Simulation summary

tetragonal Hg2GeSe4 in I-4, No. 82 was studied in r²SCAN+rVV10, where its highest lattice vibrational frequency equals 291 cm⁻¹, its zone-center wavenumber νLO of the highest longitudinal mode equals 290 cm⁻¹, its mean vibrational frequency equals 128 cm⁻¹, its θD (from mean phonon frequency) equals 246 K, its largest phonon DOS gap equals 49 cm⁻¹ and its zero-point vibrational energy (ZPVE) equals 23.9 meV atom⁻¹.
Within r²SCAN+U, cubic Ba2FeHfO6 in Fm-3m, No. 225 (remark: has imaginary modes; may be too low, without LO-TO splitting) is found to have a highest lattice vibrational frequency of 715 cm⁻¹.
Within r2SCAN meta-GGA, orthorhombic PtP2O6 in Pmna, No. 53 is found to have a highest lattice vibrational frequency of 1300 cm⁻¹, a zone-center wavenumber νLO of the highest longitudinal mode of 1285 cm⁻¹, a mean vibrational frequency of 532 cm⁻¹, a θD (from mean phonon frequency) of 1020 K, a largest phonon DOS gap of 86 cm⁻¹ and a zero-point vibrational energy (ZPVE) of 98.9 meV atom⁻¹.
Within r2SCAN meta-GGA, monoclinic Sr6TiIr2O12 in C2/m, No. 12 (remark: has imaginary modes; may be too low, without LO-TO splitting) is found to have a highest lattice vibrational frequency of 831 cm⁻¹.
Within r²SCAN+rVV10, orthorhombic K2CuNbS4 in Fddd, No. 70 is found to have a highest lattice vibrational frequency of 465 cm⁻¹, a zone-center wavenumber νLO of the highest longitudinal mode of 463 cm⁻¹, a mean vibrational frequency of 185 cm⁻¹, a θD (from mean phonon frequency) of 355 K, a largest phonon DOS gap of 147 cm⁻¹ and a zero-point vibrational energy (ZPVE) of 34.5 meV atom⁻¹.
trigonal Bi4GeTe6S in P-3m1, No. 164 was studied in r²SCAN+rVV10, where its highest lattice vibrational frequency equals 225 cm⁻¹, its zone-center wavenumber νLO of the highest longitudinal mode equals 225 cm⁻¹, its mean vibrational frequency equals 91 cm⁻¹, its θD (from mean phonon frequency) equals 175 K, its largest phonon DOS gap equals 0 cm⁻¹ and its zero-point vibrational energy (ZPVE) equals 17.0 meV atom⁻¹.
Within r²SCAN+rVV10, orthorhombic SrLaAgSe3 in Pnma, No. 62 is found to have a highest lattice vibrational frequency of 201 cm⁻¹, a zone-center wavenumber νLO of the highest longitudinal mode of 201 cm⁻¹, a mean vibrational frequency of 115 cm⁻¹, a θD (from mean phonon frequency) of 220 K, a largest phonon DOS gap of 0 cm⁻¹ and a zero-point vibrational energy (ZPVE) of 21.3 meV atom⁻¹.
Within r2SCAN meta-GGA, Sr3LaNb3O12 in R3 is found to have a highest lattice vibrational frequency of 842 cm⁻¹, a zone-center wavenumber νLO of the highest longitudinal mode of 842 cm⁻¹, a mean vibrational frequency of 323 cm⁻¹, a θD (from mean phonon frequency) of 620 K, a largest phonon DOS gap of 23 cm⁻¹ and a zero-point vibrational energy (ZPVE) of 60.1 meV atom⁻¹.
Within r²SCAN+rVV10, GeSb2Se4 in R3m (remark: may be too low, without LO-TO splitting) is found to have a highest lattice vibrational frequency of 217 cm⁻¹.
Within r²SCAN+rVV10, rhombohedral VW4Se10 in R3m, No. 160 (remark: may be too low, without LO-TO splitting) is found to have a highest lattice vibrational frequency of 362 cm⁻¹.
Within r2SCAN meta-GGA, ScCoB4 in Pbam is found to have a highest lattice vibrational frequency of 1007 cm⁻¹, a mean vibrational frequency of 508 cm⁻¹, a θD (from mean phonon frequency) of 975 K, a largest phonon DOS gap of 16 cm⁻¹, a zero-point vibrational energy (ZPVE) of 94.5 meV atom⁻¹ and a constant-volume specific heat capacity at 298 K of 0.636 J g⁻¹ K⁻¹.
Within r2SCAN meta-GGA, trigonal praseodymium oxysulphide (Pr2O2S) in P-3m1, No. 164 is found to have a highest lattice vibrational frequency of 528 cm⁻¹, a zone-center wavenumber νLO of the highest longitudinal mode of 527 cm⁻¹, a mean vibrational frequency of 254 cm⁻¹, a θD (from mean phonon frequency) of 488 K, a largest phonon DOS gap of 0 cm⁻¹ and a zero-point vibrational energy (ZPVE) of 47.3 meV atom⁻¹.
Within r2SCAN meta-GGA, monoclinic Ba4LaRu3O12 in C2/m, No. 12 is found to have a highest lattice vibrational frequency of 773 cm⁻¹, a mean vibrational frequency of 284 cm⁻¹, a θD (from mean phonon frequency) of 546 K, a largest phonon DOS gap of 28 cm⁻¹, a zero-point vibrational energy (ZPVE) of 52.9 meV atom⁻¹ and a constant-volume specific heat capacity at 298 K of 0.349 J g⁻¹ K⁻¹.
cubic Cs2Sr2(CO3)3 in I213, No. 199 was studied in r2SCAN meta-GGA, where its highest lattice vibrational frequency equals 1506 cm⁻¹, its zone-center wavenumber νLO of the highest longitudinal mode equals 1496 cm⁻¹, its mean vibrational frequency equals 474 cm⁻¹, its θD (from mean phonon frequency) equals 910 K, its largest phonon DOS gap equals 428 cm⁻¹ and its zero-point vibrational energy (ZPVE) equals 88.2 meV atom⁻¹.
CuPt-ordered In0.5Ga0.5As was studied in r²SCAN+rVV10 (remark: may be too low, without LO-TO splitting), where its highest lattice vibrational frequency equals 269 cm⁻¹.
Sr5As2P6 in C2/m was studied in r²SCAN+rVV10, where its highest lattice vibrational frequency equals 461 cm⁻¹, its zone-center wavenumber νLO of the highest longitudinal mode equals 461 cm⁻¹, its mean vibrational frequency equals 190 cm⁻¹, its θD (from mean phonon frequency) equals 365 K, its largest phonon DOS gap equals 51 cm⁻¹ and its zero-point vibrational energy (ZPVE) equals 35.4 meV atom⁻¹.